Calculated properties

Crystal; Symmetry; Method; ΔHf [eV atom⁻¹]; measured
KAs4O6Cl; Fmm2; vdW-DF3-opt2; -1.27; -
OsBe intermetallic; No. 221; r2SCAN meta-GGA; -0.01; -
strontium thioaluminate (SrAl2S4); No. 4; r2SCAN meta-GGA; -1.67; -
Ga2MoO6; P-31m; r2SCAN+rVV10; -2.06; -
beta-lanthanum oxyhydride; -; vdW-DF-cx; -2.29; -
Ba2Bi2O5; Pbam; r2SCAN+rVV10; -2.14; -
NH4K3I4; No. 217; r2SCAN+rVV10; -1.08; -
MoB2P4; No. 186; r2SCAN meta-GGA; -0.48; -
yttrium zirconium silicide YZr4Si3; No. 63; r2SCAN meta-GGA; -0.82; -
Ba2Sr2Cu13 intermetallic; No. 166; DFT (PBE); -0.02; -
kotulskite (palladium monotelluride); -; r2SCAN meta-GGA; -0.35; formation enthalpy -0.195 eV/atom (298 K)
CdZn25OS25; No. 146; HSE06 hybrid DFT; -0.97; -
NbBrCl; No. 2; HSE06+D3; -1.08; -
ScTaN2; P63/mmc; DFT (PBE); -1.64; -
actinium cobalt oxide AcCoO3; No. 221; r2SCAN+U; -2.54; -
Li2B3N3Te; P321; r2SCAN+rVV10; -1.25; -
cesium lead aluminum telluride CsPb2AlTe4; No. 121; r2SCAN+rVV10; -0.62; -
europium palladium platinum phosphide EuPd2PtP; No. 129; r2SCAN meta-GGA; -0.95; -
ThIrTe; P4/nmm; r2SCAN+rVV10; -1.00; -
KRaBaPt intermetallic; No. 156; r2SCAN+rVV10; -0.47; -
copper zinc telluride CuZn2Te3; No. 36; DFT (PBE); -0.28; -
platinum lead boride Pt3PbB; No. 99; r2SCAN meta-GGA; -0.19; -
barium copper arsenide Ba2CuAs; No. 166; r2SCAN meta-GGA; -0.63; -
SrPtBe; P213; r2SCAN+rVV10; -0.61; -